Simulation summary

OH-terminated α-cristobalite SiO2(101) with 4.9 single Si-OH groups per nm², band of the Si-O stretch of OH bonded to Hf and Si (one mode per cell) at the reacting site before the step O-HfBr3* + NH3 → O-HfBr2(NH2)* + HBr (earlier: HfBr4 binds at O-H and loses Br as HBr), 1.6 nm² per periodic cell by rev-vdW-DF2 (remark: such values missed their lab check in r2SCAN+rVV10; less sure, as it couples to atoms that were held) => band position (harmonic approximation) 796 cm^-1